DFT results

Crystal; Symmetry; System; Method; Remark; Result
Ta2RuPdSn2; I-42d, No. 122; -; DFT (PBEsol); -; incompressibility 173 GPa
CsKNa2Te2; C2/m, No. 12; Pb_Na, 1 of 8 replaced; DFT (PBEsol); -; ΔE_sub 1.96 eV
IrRh3Cu3; P63/m, No. 176; -; r2SCAN meta-GGA; -; density of states within about 0.4 eV of the Fermi energy 0.987 states/eV per atom
PtPdV6SiGe3; Pm, No. 6; -; HSE06 hybrid DFT; -; calculated bandgap energy 0.00 eV
hexagonal close-packed Ru; -; Au_Ru, 1 of 36 replaced; DFT-LDA; -; density of states within about 0.4 eV of the Fermi energy 0.799 states/eV per atom
BaPt2AsSb; P21/m, No. 11; -; DFT (PBEsol); -; average volume per atom 22.1 Å^3/atom
WTi3Mo2C6 (110); C2/m, No. 12; 8.6 Å thick film; PET-OMat-S (machine-learned potential); -; surface formation energy 1.90 J/m^2
RhNiCu2 (11-20); R-3m, No. 166; 5.1 Å thick film; HSE06 hybrid DFT; doubtful: it includes the strain energy of another functional's geometry; surface formation energy 1.79 J/m^2
CrB-type NbB; -; P_B, 1 of 14 replaced; DFT (PBEsol); -; density of states within about 0.4 eV of the Fermi energy 0.288 states/eV per atom
AlZrTaO6; P42nm, No. 102; O_i[0], supercell size: 36 atoms; GAM; -; "calculated maximum bandgap in the neighbourhood of the Fermi energy 3.185 eV; calculated E_LUMO − E_HOMO 3.185 eV"
Sc4NiCu2Ga; R-3m, No. 166; V_Ga[0], supercell size: 32 atoms; DFT (PBEsol); -; density of states within about 0.4 eV of the Fermi energy 0.759 states/eV per atom
TiV2WN2 (100); Imm2, No. 44; 3.9 Å thick film; r2SCAN meta-GGA; -; surface formation energy 1.90 J/m^2
Ca4S3; R-3m, No. 166; -; HSEsol; -; density of states within about 0.2 eV of the Fermi energy 0.105 states/eV per atom
SrCu2O2; I41/amd, No. 141; -; MACE-MPA-0 (machine-learned potential); -; formation energy per atom -1.48 eV/atom
LaTa2N4; Cmcm; Lu substituting for La, 1 in 6; r2SCAN meta-GGA; -; ΔE_sub -0.32 eV
Ca5LaN4 (010); C2/m, No. 12; 5.4 Å thick film; WC; doubtful: it includes the strain energy of another functional's geometry; surface formation energy 1.31 J/m^2